First-principles data

Ga6IrSeTe in P-62m, no. 189 by DFT-PBEsol → formation energy from the elements -0.2 eV atom⁻¹
Pb3HgS4 in Pmm2 by DFT-PBEsol → formation energy from the elements -0.4 eV atom⁻¹
CoAuCu4Sn6 in P-3m1 by DFT-PBEsol → formation energy from the elements -0.1 eV atom⁻¹
Al4In2N3P3 in P3m1, no. 156 by PET-OMat-S (machine-learned potential) → formation energy from the elements -0.4 eV atom⁻¹
iron cobalt boride Fe5Co3B8 in Cm, no. 8 by DFT-PBEsol → formation energy from the elements -0.4 eV atom⁻¹
Ta-Ru compound Ta2Ru in P-3m1, no. 164 by DFT-r2SCAN → formation energy from the elements -0.3 eV atom⁻¹
AuH2LiS2 in Pm, no. 6 by DFT-r2SCAN → formation energy from the elements -0.4 eV atom⁻¹
indium tin sulfide In2SnS in Pmn2_1, no. 31 by AM05 (remark: doubtful: it includes the strain energy of another functional's geometry) → formation energy from the elements -0.2 eV atom⁻¹